Computed values

InGa2TeSe2 (space group P3m1, trigonal), +2.4% biaxial strain in the (0001) plane by r2SCAN+D3(BJ) (remark: without LO-TO splitting) -> highest optical phonon frequency at Γ 283 1/cm
BeMgGe2As4 (space group I-42m) by r2SCAN (remark: without LO-TO splitting) -> highest optical phonon frequency at Γ 505 1/cm
Mg4NbBiN6 (space group Cm, monoclinic) by PET-OMat-S+D3(BJ) (machine-learned potential) (remark: without LO-TO splitting) -> highest optical phonon frequency at Γ 800 1/cm
anti-NiAs-type NbN, at 5 GPa by PET-OMAD-S (machine-learned potential) (remark: without LO-TO splitting) -> highest optical phonon frequency at Γ 677 1/cm